rev-vdW-DF2//r2SCAN+rVV10 run on bare TiN(100), reaction 2 PC6H6O3* → PC6H6O2* + PC6H5O3* + HO* at a full inhibitor layer of phenylphosphonic acid (bound by PhPO3H2 → PC6H6O3* + ½ H2; 4.5 per nm²), 1.78 nm² cell (remark: r2SCAN+rVV10 missed its lab check on layers' densities and losses; a higher saddle may lie on the way; other bonds change too) finished: activation barrier = 1.77 eV
transition-state theory on r2SCAN+rVV10 run on monoclinic HfO2(-111) chlorinated to 2.3 Cl/nm² at terminal sites and 6.9 Cl/nm² at bridging sites, tetrakis(dimethylamido)hafnium adsorbed, 1.31 nm² cell (remark: not checked against measurements; includes the strain of a crowded layer) finished: lg(k_des/s⁻¹), molecular desorption, T = 150 °C = 11.9
r2SCAN+rVV10 run on bare ruthenium(0001), reaction Ru(tmm)(CO)3 → Ru(tmm)(CO)2* + CO* (Ru(tmm)(CO)3 = tricarbonyl(trimethylenemethane)ruthenium) at a full inhibitor layer of 1,3-diisopropylimidazol-2-ylidene (bound by IiPr → C9H15N2* + ½ H2; 1.9 per nm²), less one molecule per cell,, 1.57 nm² cell (remark: not checked against measurements; a higher saddle may lie on the way) finished: transition-state level, with the zero of energy at the separated reactants = -3.92 eV, E_a from the adsorbed state = 0.06 eV, shift of the transition-state energy by the inhibitor, inhibited less uninhibited surface, each at its best site = 0.02 eV
transition-state theory on optB88-vdW//r2SCAN+rVV10 run on bare copper(111), reaction Cu(hfac)2 → Cu(hfac)* + hfac* (Cu(hfac)2 = bis(hexafluoroacetylacetonato)copper) at a full inhibitor layer of aniline (bound by aniline → C6H6N* + ½ H2; 5.4 per nm²), 1.48 nm² cell, gas at 10 Pa (remark: not checked against measurements; a lower path may exist; an inhibitor lifts off the surface, over an unknown barrier; crowded by its periodic images; from a constrained structure, not a true saddle; includes a rearrangement of the surface; the final products' energy is unknown; the inhibitors move aside, over an unknown barrier; with estimated vibrations) finished: lg(r_net / s⁻¹) per site, competing pathways excluded, T = 150 °C = -68.6, lg(r_net / s⁻¹) per site, competing pathways excluded, T = 250 °C = -54.9, lg(r_net / s⁻¹) per site, competing pathways excluded, T = 350 °C = -46.2
transition-state theory on r2SCAN+rVV10 run on bare tungsten(110), reaction [C4H9S]* + SiH3(NSi2H6) → NSi2H6* + [C4H9S]SiH3 at a full inhibitor layer of butanethiol (bound by BuSH → C4H9S* + ½ H2; 6.1 per nm²), less one molecule per cell,, 1.48 nm² cell, gas at 10 Pa (remark: not checked against measurements; from a constrained structure, not a true saddle; other bonds change too; the reference layer relaxed to a lower form; the top may be a constrained point on the way into the layer; with estimated vibrations) finished: lg(r_net / s⁻¹) per site, competing pathways excluded, T = 150 °C = -12.4, lg(r_net / s⁻¹) per site, competing pathways excluded, T = 250 °C = -10.1, lg(r_net / s⁻¹) per site, competing pathways excluded, T = 350 °C = -8.4
transition-state theory on ωB97M-V//r2SCAN+rVV10 run on non-crystalline SiO2 with 4.1 surface OH groups per square nanometer, reaction O-H* + RuCpEt(CO)2 → O-RuEt(CO)2* + CpH (RuCpEt(CO)2 = dicarbonyl(cyclopentadienyl)(ethyl)ruthenium) at a full inhibitor layer of acetic acid (bound by AcOH + OH* → C2H3O2* + H2O; 3.4 per nm²), less one molecule per cell,, 1.45 nm² cell, gas at 10 Pa (remark: not checked against measurements; one patch of a glass that a learned potential made; the slab has a lower form; with estimated vibrations) finished: Arrhenius activation energy for reaction from the adsorbed state (250 °C) = 1.79 eV, log10 of the first-order rate constant for reaction of the adsorbed species, in s⁻¹, at 250 °C = -5.0, log k_b (base 10, backward reaction, s⁻¹) at 250 °C = 5.1, Arrhenius activation energy of the gaseous product's desorption step, 250 °C = 1.01 eV, base-10 logarithm of the product desorption rate constant in s⁻¹ at 250 °C = 6.9, log10 of the probability of reaction per gas-surface collision at 250 °C = -16.3
transition-state theory on HSE06-D3(BJ)//r2SCAN+rVV10 run on non-crystalline Al2O3 with 7.2 surface OH groups per square nanometer, reaction [C6H5FN]* + MoCl5 → Cl* + [C6H5FN]MoCl4 at a full inhibitor layer of FC6H4NH2 (bound by FC6H4NH2 + OH* → C6H5NF* + H2O; 3.6 per nm²), 1.11 nm² cell, gas at 10 Pa (remark: not checked against measurements; from a constrained structure, not a true saddle; one patch of a glass that a learned potential made; the adsorbed precursor is ionized, so this holds only at about one per cell; the constraint may raise the top; the slab has a lower form; with estimated vibrations) finished: Arrhenius activation energy for reaction from the adsorbed state (400 °C) = 1.87 eV, log10 of the first-order rate constant for reaction of the adsorbed species, in s⁻¹, at 400 °C = -3.7